{"formula": "thermal Ru ALD on Ru(0001) using Ru(C6H6)(chd) followed by N2H4", "case": "doses: 10 Pa for 2 s then 100 Pa for 10 s, with 5 s purges, chd: 1,3-cyclohexadiene", "xc": "a mean-field microkinetic model on rev-vdW-DF2 (worse than guessing on published processes)", "remark": "this model missed its lab check; the model has no sink for the precursor's carbon, so any that stays limits growth; no growth of Ru, with solid C favoured; that may be false, as this functional puts deposition too far uphill; a gap in growth may be false, as a full layer can jam in the model", "net Ru GPC at 200 °C [atoms/nm²]": 0.00}